crystal, symmetry, method, volume [A^3/atom]
ScAlN2, R-3m, PET-MAD-S 1.6 (machine-learned potential), 10
HfMo₂Si₆ (hafnium molybdenum silicide), "C222, no. 21", r2SCAN, 14